DFT results

At the transition-state theory on RPBE//r²SCAN+rVV10 level, the reaction O-Ni(iPr-amd)* + H2S → O-Ni(SH)* + HiPr-amd (co-reactant's ligand exchange; following O-H* + Ni(iPr-amd)2 → O-Ni(iPr-amd)* + HiPr-amd; the grafted Ni is bonded to one O and one OH of the surface; iPr-amd = N,N'-diisopropylacetamidinato) on silanol-terminated SiO2(101) in the α-cristobalite structure, α_OH = 4.9 OH/nm² (single silanols only) (slab model with a 1.63 nm² lateral cell) (remark: r2SCAN+rVV10 missed its lab check on barriers; a lower path may exist; a spin crossing wasn't calculated; the reference surface isn't in its lowest form; the reference surface relaxed to a lower form) shows a log10 of the rate constant in s⁻¹ from the adsorbed state at 300 °C of 4.0 and a log10 of the rate constant in s⁻¹ from the adsorbed state at 400 °C of 5.3.